{"formula": "Ir", "sg": "Fm-3m", "case": "cleavage through a sheet of Ti on Ir sites in the (111) plane, 3.91 Ti per nm² or 1 per 4 primitive cells of the plane, neutral cell, cut between atomic planes 2.22 Å apart", "xc": "RPBE on rescaled r2SCAN geometries", "remark": "not checked against measurements", "rigid ΔW_sep per Ti atom (doped minus pure crystal) [eV]": 0.53, "σ_max of the rigid traction–separation curve (estimated at the r²SCAN peak position) [GPa]": 37.6, "peak traction change Δσ_max/σ_max,0 relative to the pure crystal (estimated at the r²SCAN peak opening) [%]": 0.9}
{"formula": "Rh", "sg": "Fm-3m, No. 225", "case": "(111) cleavage through a layer of substitutional Ti on Rh sites, 4.0 Ti per nm² or 1 per 4 primitive cells of the plane, neutral cell, cut between atomic planes 2.19 Å apart", "xc": "r²SCAN", "remark": "not checked against measurements; r2SCAN probably overstates the clean faces' magnetism", "rigid ΔW_sep per Ti atom (doped minus pure crystal) [eV]": 0.43, "σ_max of the rigid traction–separation curve [GPa]": 35.2, "relative change in maximum cleavage stress compared with the pristine crystal [%]": 1.9}